r2SCAN+rVV10 run on orthorhombic Al₄InTe₇ (Pmn2₁, orthorhombic) finished: dE_g/dP = -64.7 meV/GPa, calculated hydrostatic deformation potential of the gap (dE_g/dlnV) = 1.26 eV, calculated volume deformation potential of the minimum direct band gap = 0.13 eV, logarithmic volume derivative of the magnetic moment = 0.47, bulk modulus = 19.5 GPa
r²SCAN run on orthorhombic GaO₄Ta (Pbcn, orthorhombic) finished: dE_g/dP = 16.2 meV/GPa, calculated hydrostatic deformation potential of the gap (dE_g/dlnV) = -4.08 eV, calculated volume deformation potential of the minimum direct band gap = -3.42 eV, bulk modulus = 252 GPa
r2SCAN+rVV10 run on SrBiGaS4 (P21/m) finished: dE_g/dP = 0.8 meV/GPa, calculated hydrostatic deformation potential of the gap (dE_g/dlnV) = -0.03 eV, calculated volume deformation potential of the minimum direct band gap = 1.30 eV, bulk modulus = 33.5 GPa
r²SCAN run on rhombohedral Na₃LiMo₂O₈·6H₂O (R3c, rhombohedral) finished: dE_g/dP = -4.4 meV/GPa, calculated hydrostatic deformation potential of the gap (dE_g/dlnV) = 0.14 eV, calculated volume deformation potential of the minimum direct band gap = 0.23 eV, bulk modulus = 31.3 GPa
r2SCAN+rVV10 run on monoclinic HfSe₃ (P2₁/m, monoclinic) finished: dE_g/dP = -138 meV/GPa, calculated hydrostatic deformation potential of the gap (dE_g/dlnV) = 4.85 eV, calculated volume deformation potential of the minimum direct band gap = 4.45 eV, bulk modulus = 35.3 GPa
r2SCAN+U run on Ag₂CoF₇Ga weberite finished: dE_g/dP = -0.8 meV/GPa, calculated hydrostatic deformation potential of the gap (dE_g/dlnV) = 0.06 eV, calculated volume deformation potential of the minimum direct band gap = 0.06 eV, logarithmic volume derivative of the magnetic moment = 0.00, bulk modulus = 82.6 GPa
r2SCAN+rVV10 run on triclinic C₁₀H₁₀N₂O₃ (P1̄, triclinic) finished: dE_g/dP = -113 meV/GPa, calculated hydrostatic deformation potential of the gap (dE_g/dlnV) = 1.99 eV, calculated volume deformation potential of the minimum direct band gap = 1.74 eV, bulk modulus = 17.7 GPa
r²SCAN run on cubic ordered BaHf₀.₅Zr₀.₅O₃ (Fm3̄m, cubic) finished: dE_g/dP = 15.3 meV/GPa, calculated hydrostatic deformation potential of the gap (dE_g/dlnV) = -2.56 eV, calculated volume deformation potential of the minimum direct band gap = -2.56 eV, bulk modulus = 167 GPa